Simulation summary

When the (110) face of Ba2Hf3O8 in #12 (d_slab = 11.4 Å) is calculated with TM, the ionization potential is 4.90 eV.
We ran DFT (PBEsol) on the (110) face of PdV in #62 (d_slab = 9.8 Å) (remark: doubtful) and found that its net moment is 0.10 μB per atom.
When the (010) face of Pt5Sn in #65 (d_slab = 11.9 Å) is calculated with DFT (PBEsol), the surface energy is 2.06 J/m².
When AlGa4N3As2 in P1 is calculated with DFT (r2SCAN), the energy of formation is -0.51 eV per atom.
When Ca4Ir4LaY3Zn4 in #5 is calculated with DFT (r2SCAN), the volume is 23.3 Å³ per atom.
When Ge substituting for Al (site 4 of 5) in GaAl5P5As in P3m1 (1 in 20) is calculated with DFT (r2SCAN) (remark: doubtful: the moment doesn't fit the electron count, so bands are partly filled on this k-mesh), the calculated widest gap near the Fermi level is 0.780 eV and the calculated gap between filled and empty levels is 0.000 eV.
We ran DFT (r2SCAN) on Fe(Ru) (next to 7 Al and 1 Mo) in Al5MoRu6 in #71 (1 out of 12) and found that its density of states within about 0.4 eV of the Fermi level is 0.533 states/eV per atom.
We ran MS1 on Mg substituting for Ti in TiAl2 in I41/amd (12.5% Mg) and found that its density of states within about 0.4 eV of the Fermi level is 0.415 states/eV per atom.
When the (111) face of L12 Ir3Ti in #221 (d_slab = 8.9 Å) is calculated with DFT (r2SCAN), the calculated band gap is 0.00 eV.
We ran optPBE-vdW on Zn(V) (site 1 of 3) in pentavanadium octasulfide in #12 (1 out of 10) and found that its density of states within about 0.4 eV of the Fermi level is 0.675 states/eV per atom, its spin polarisation near the Fermi level is 10.23 %, its net spin moment of the cell is 3.006 μB and its largest spin moment on one atom is 1.453 μB.
We ran vdW-DF2 on Al3GaMn16Ti4 in #215 (remark: doubtful: it includes the strain energy of another functional's geometry) and found that its energy of mixing from TiMn4Al and TiMn4Ga in the F-43m structure is -0.256 meV/atom.
We ran DFT (PBEsol) on HfFe4Ge2 in P42/mnm and found that its volume is 12.8 Å³ per atom.
When Hg2InRbTe4 in #23 is calculated with DFT (r2SCAN), the volume is 39.7 Å³ per atom.
In experiments on bulk TiO2 (anatase, I41/amd), the band gap is 3.2 eV. When the (110) surface of anatase TiO2 in I41/amd (4.0 Å film) is calculated with DFT (r2SCAN), the calculated band gap is 2.25 eV.
When Mn substituting for Au (next to 9 Au and 3 Sn) in Au5Sn in R32 (1 in 20) is calculated with DFT (PBEsol) (remark: doubtful), the density of states within about 0.4 eV of the Fermi level is 0.304 states/eV per atom and the net spin moment of the cell is 4.663 μB.
We ran PET-OMAD-S (machine-learned potential) on Ag3Pt5Ta in #44 (remark: doubtful: the cell and its end members may not have kept one structure) and found that its energy of mixing from TaPt8 and TaAg8 in the I4/mmm structure is -8.433 meV/atom.